Computed values

| Crystal | Symmetry | System | Method | Remark | Result |
|---|---|---|---|---|---|
| Sc₆TeO₁₂ | #148 | titanium-for-scandium substitution, substitution level 1/12 | PBEsol+U | - | total spin magnetic moment of the cell 0.998 Bohr magnetons; largest local spin magnetic moment μ_spin 0.212 Bohr magnetons |
| GaSb | #136 | - | DFT-PBEsol | - | volume 30.2 Å3/atom |
| VOBr₂ | #71 | isolated sheet, 2-layer | DFT (LDA) | - | electronic density of states near the Fermi level (within about 0.2 eV) 0.516 states/eV per atom; spin polarization P close to the Fermi level 99.84 %; largest local spin magnetic moment μ_spin 1.194 Bohr magnetons |
| La₃IrAu | #63 | - | DFT-PBEsol | - | volume 29.0 Å3/atom |
| SrCuAsF | #129 | (100) slab, film thickness 10.2 Å | MS1 | doubtful: it includes the strain energy of another functional's geometry | surface energy 0.64 J/m2 |
| Ba₄Rh₂AuZn | #187 | - | DFT-PBEsol | without LO-TO splitting | highest phonon wavenumber at q = 0 (without LO–TO splitting) 184 cm-1 |
| Tl₂CO₃ | #12 | (001) slab, film thickness 19.2 Å | DFT-PBEsol | - | surface energy 0.11 J/m2 |
| Pt₅Cu₄ | #139 | (100) slab, film thickness 8.1 Å | r2SCAN+D3(BJ)-ATM | - | surface energy 2.11 J/m2 |
| Pd₂AuCu₂ | #12 | (001) slab, film thickness 12.9 Å | DFT-HSE06 | - | computed band gap Eg 0.00 eV |
| MoRh₂Cu | #139 | (100) slab, film thickness 7.7 Å | BEEF-vdW | - | electron work function 4.98 eV |
| Na₂In₂SiS₆ | #9 | neutral antisite indium on the sodium sublattice (5-fold site), 44-atom cell, chemical potentials of the pure elements | r2SCAN+D3(BJ) | doubtful: it includes the strain energy of another functional's geometry | energy of formation 2.24 eV |
| Sr₃Zn₃Ga | #2 | - | DFT-r2SCAN | doubtful: it includes the strain energy of another functional's geometry | ΔHf -0.28 eV atom⁻¹ |